Simulation summary

When the gas-phase dissociative ionization e⁻ + IrCp(CO)(PF3) → IrCp(CO)⁺ + PF3 + 2 e⁻ is calculated with PBE0-D3(BJ)//ωB97X-D3(BJ) (remark: not checked against measurements), the thermochemical threshold energy at 0 K is 9.97 eV.
When F on As's site in zinc-blende AlAs (F-43m) is calculated with DD-RSH-CAM (remark: a charge may not be stable), the lowest stable charge is -2 e.
We ran PBEsol on Rh adatom (single) on Rh(111), top layer Rh_3In in composition (remark: not checked against measurements; the added element's arrangement is assumed) and found that its hopping diffusion barrier in the easiest direction is 0.681 eV.
We ran transition-state theory on optB88-vdW//r2SCAN+rVV10 (no better than guessing on published processes) on the initial uptake of tetrakis(dimethylamido)hafnium after the inhibitor 3-hexyne (100 Pa; a layer with a one-molecule gap in each cell wherever it stays) on pristine W(110) against a methylated amorphous SiO2 model of SiOCH bearing 2.8 Si-CH3 and 1.4 OH groups per nm² (precursor at 10 Pa) (remark: r2SCAN+rVV10 missed its lab check on sticking probabilities; first steps on ideal surfaces, not a film's selectivity; one patch of a glass that a learned potential made; the slab may have a lower form; this approach missed its lab check on selectivity; uptake on SiOCH may be too high; uptake on W(110) is rough) and found that its log10 of the uptake rate on W(110) over that on SiOCH (150 °C) is -7.8, its log10 of the uptake rate on W(110) over that on SiOCH (250 °C) is -8.4 and its log10 of the uptake rate on W(110) over that on SiOCH (350 °C) is -8.7.
We ran r2SCAN ΔSCF on r2SCAN+rVV10 geometries on an N atom (in BClH2N; bonded to 2 H and B; accepting an H bond from O, donating an H bond to O) of the adsorbed product of the step O-BCl2* + NH3 → O-BCl(NH2)* + HCl (earlier: BCl3 binds at O-H and loses Cl as HCl) on hydroxylated α-cristobalite SiO2(101) (single silanols, 4.9 OH/nm²) (coverage 0.61 per nm²) (remark: its lab check passed, but had no case like this; the product may have lower forms) and found that its core-level N 1s binding energy (from the vacuum level of the adsorbate-free surface, calibrated to one measured line) is 405.09 eV.
We ran optB88-vdW//rev-vdW-DF2 on the reaction Ta(NH2)Br3* → Ta(HBr)(NH)Br2* on N-terminated ε-TaN(10-11) (remark: the same calculation in rev-vdW-DF2 missed its lab check; only an estimate, as no saddle converged) and found that its activation barrier from the adsorbed reactant is 1.88 eV.
When an In atom (with a share of the trapped electrons; neighbours O at 2.06, 2.13 and 2.22 Å; nearest metal Zn at 2.92 Å; 5.11 Å from the defect) at interstitial H (charge -1; as a hydroxyl; nearest metals Zn at 2.3 Å, In at 2.6 Å, In at 2.7 Å, In at 2.8 Å and Ga at 2.9 Å) in amorphous InGaZnO4 of low density (4.75 g/cm³) is calculated with LAK on r2SCAN geometries (remark: such values missed their lab check, which had only other elements; a learned potential made the glass; metals trap two of the electrons, and in HSE06 such forms are almost never as stable as charge +1; includes a lasting rearrangement of the glass), the quadrupole coupling C_Q of ¹¹⁵In is 253 MHz and the field-gradient asymmetry η is 0.77.
We ran r2SCAN with HSE06 band edges on Cu_{i} in CuAu-I AlAs2Ga (an ordered alloy) (remark: a lower state may be missing) and found that its highest stable charge is 1 e and its lowest stable charge is 0.00 e.
We ran rev-vdW-DF2//r2SCAN+rVV10 on H2 adsorbed on AlN(0001), with NH2 on three in four of the top Al atoms and NH3 on the rest, carrying the product of N-H* + Mo(NtBu)2(NMe2)2 → N-Mo(NtBu)2(NMe2)* + HNMe2 (1.00 nm² cell) (remark: not checked against measurements; the polar slab has an unscreened field; the precursor's own reaction is doubtful) and found that its molecular adsorption energy (negative if bound) is -0.09 eV.
We ran RPBE//r2SCAN+rVV10 on a neutral Sc atom on Ga's site in clean (10-10)-oriented GaN surface (1.32 nm² cell) (remark: r2SCAN+rVV10 missed its lab check) and found that its segregation energy from the sixth atomic layer to the top atomic layer (negative if favourable) is -0.52 eV, its segregation energy from the sixth atomic layer to the second atomic layer (negative if favourable) is -0.13 eV, its segregation energy from the sixth atomic layer to the third atomic layer (negative if favourable) is -0.08 eV and its segregation energy from the sixth atomic layer to the fourth atomic layer (negative if favourable) is 0.01 eV.
We ran CCSD(T)//ωB97X-D3(BJ) on the gas-phase ion-pair formation e⁻ + MgH(tBu) → MgH⁻ + tBu⁺ + e⁻ (remark: not checked against measurements) and found that its thermochemical threshold energy at 0 K is 8.07 eV.
We ran B2GP-PLYP-D3(BJ)//ωB97X-D3(BJ) on the gas-phase dissociative electron attachment e⁻ + SiHMe2Cl → SiHMeCl⁻ + CH3 (remark: not checked against measurements) and found that its thermochemical threshold energy at 0 K is 2.31 eV.
When the aq. reaction producing SiF(OH)2(CH3) + SiH3(NH2) from Si(OH)2(CH3)(NHSiH3) + HF (undissociated molecules at 1 mol/L in pure water, no explicit solvent) is calculated with r2SCAN-D4/SMD//B3LYP-D4 (remark: checked against only a few measurements; the continuum hydrates HF too weakly), the Gibbs energy of reaction at 25 °C is -81.3 kJ/mol.
We ran RPBE ΔSCF on r2SCAN+rVV10 geometries on a Ti atom (in Cl2Ti; bonded to 2 Cl, and to 4 Ir of the surface) of the adsorbed product of the step TiCl3* → TiCl2* + Cl* (earlier: TiCl4 dissociates at its bond to Cl) on adsorbate-free Ir (111) facet (coverage 0.98 per nm²) (remark: its lab check passed, but had no case like this; its calibration, in a metal, may not carry over; the product may have lower forms; less sure for a transition metal in a compound) and found that its core-level Ti 2p3/2 binding energy (from the Fermi level, calibrated to one measured line) is 454.68 eV.
When wurtzite Al0.75Sc0.25N with Zn on 4.17% of the cation sites and Hf on 4.17% of the cation sites (stress-free, one quasi-random Al32Sc12Hf2Zn2N48 cell) is calculated with PBEsol (remark: not checked against measurements), the lattice constant a is 3.254 Å and the lattice constant c is 5.000 Å.
When an F atom (bonded to W, and to 2 Mo of the surface; one of 2 alike) of intact adsorbed WF6 on bare Mo(110) (coverage 0.89 per nm²) is calculated with r2SCAN+rVV10 (remark: partly dissociated, with a bond stretched by over 18%; at best metastable, as a reacted form is lower), the bond length F-W is 2.25 Å, the shortest bond length F-Mo (to the surface) is 2.23 Å, the longest bond length F-Mo (to the surface) is 2.32 Å and the height above the adsorbate-free surface's top heavy atom is 1.8 Å.
We ran r2SCAN + Boltzmann transport with a constant mean free path on magnesium palladium phosphide (MgPd5P) (P4/mmm, #123) (r2SCAN structure) (remark: not checked against measurements) and found that its transverse orbital magnetoresistance Δρ/ρ (averaged over three axes, with field times mean free path at 100 T nm) is 1.5 %, its transverse orbital magnetoresistance Δρ/ρ (averaged over three axes, with field times mean free path at 1000 T nm) is 36 %, its longitudinal orbital magnetoresistance Δρ/ρ (averaged over three axes, with field times mean free path at 100 T nm) is 0.48 % and its longitudinal orbital magnetoresistance Δρ/ρ (averaged over three axes, with field times mean free path at 1000 T nm) is 9.7 %.
When gaseous BaCl (name: barium monochloride) is calculated with binary-encounter-Bethe (BEB) theory on Hartree-Fock orbitals with an ωB97M-V threshold (remark: not checked against measurements; too low, as an outer core shell is left out), the electron-impact ionization rate coefficient (Maxwellian electrons, kT = 2 eV) is 6.8e-15 m³/s, the electron-impact ionization rate coefficient (Maxwellian electrons, kT = 3 eV) is 2e-14 m³/s, the electron-impact ionization rate coefficient (Maxwellian electrons, kT = 5 eV) is 5.5e-14 m³/s and the electron-impact ionization rate coefficient (Maxwellian electrons, kT = 10 eV) is 1.4e-13 m³/s.
We ran r2SCAN on cleavage on the (100) plane of NiAl (Pm-3m) (with a stepped cut in a cell of 2.86 × 5.72 Å) (remark: not checked against measurements; r2SCAN probably overstates the clean faces' magnetism) and found that its relaxed work of separation (both faces together, for the lowest structure found in r2SCAN) is 5.04 J/m².
When the reaction Sc(Me-amd)Cp2* → Sc(CH3NC(CH3)NCH2)Cp2* + H* on Al/Sc-terminated Al3Sc(111) (Me-amd: N,N'-dimethylacetamidinate) is calculated with r2SCAN+rVV10//rev-vdW-DF2 (remark: the same calculation in rev-vdW-DF2 missed its lab check), the activation barrier from the adsorbed reactant is 1.34 eV and the energy of the transition state relative to the gas-phase reactant is 0.04 eV.
We ran r2SCAN+rVV10//rev-vdW-DF2 on Al(CH3CH(CH2)CH3)2(Me-amd)* → Al(CH3CH(CH2)CH3)(Me-amd)* + CH3CH(CH2)CH3* on the Al/Co-terminated CoAl(110) surface (Me-amd: N,N'-dimethylacetamidinate) (remark: the same calculation in rev-vdW-DF2 missed its lab check; the program warned about an electronic state; the saddle has no imaginary mode on a rigid slab; the slab's lower magnetic state isn't used) and found that its activation barrier from the adsorbed reactant is 0.33 eV.
When a C dangling bond (backed by three C, a C on a Si site of the top layer) with added F near the interface of SiO2 on the polar faces of 4H-SiC (model 4) (1.1 Å into the 4H-SiC from interface 1, the Si face, (0001), of 4H-SiC against SiO2) is calculated with HISS (remark: one site in one model; the site was built around H, so may be tight; a lower structure may be missing; not checked against measurements), the passivation reaction energy (negative if exothermic) exchanging atoms with F2 molecules (Fermi level at mid-gap of 4H-SiC) is -3.79 eV and the passivation reaction energy (negative if exothermic) from HF, releasing 1/2 H2 (Fermi level at mid-gap of 4H-SiC) is -0.75 eV.
We ran ωB97M-V//ωB97X-D3(BJ) on the gas-phase dissociative electron attachment e⁻ + InCl(NEt2) → In(NEt2)⁻ + Cl (remark: not checked against measurements) and found that its thermochemical threshold energy at 0 K is 2.41 eV.
We ran LAK on r2SCAN geometries on an O atom (bonded to 2 In and 2 Zn; to 3 In and 2 Zn without the defect; 3.99 Å from the defect) at an O vacancy (charge +2; the missing O was bonded to 1 In and 3 Zn; nearest metals Zn at 2.1 Å, In at 2.2 Å, Zn at 2.3 Å, Zn at 2.4 Å and In at 3.4 Å) in a-In-Zn-O (cation ratio In:Zn = 1:3) (remark: such values missed their lab check; a learned potential made the glass; includes a lasting rearrangement of the glass) and found that its quadrupole coupling C_Q of ¹⁷O is -2.12 MHz.